Simulation summary

BaAg2AsTe4 [I222]
functional: r²SCAN+rVV10
worst-axis ρ<sub>0λ</sub>: 44.7 ×10⁻¹⁶ Ω m²

Mg<sub>3</sub>YLa<sub>4</sub> [P4/mmm]
functional: r²SCAN
remark: metallic, and in good metals electrons carry most of the heat
Pugh ratio (K/G): 1.62
speed of sound (longitudinal): 3.66 km s⁻¹
shear-wave speed c<sub>s</sub>: 2.13 km s⁻¹
mean sound velocity v<sub>m</sub>: 2.36 km s⁻¹
T<sub>D</sub>: 220 K
amorphous limit of the lattice thermal conductivity: 0.43 W/(m·K)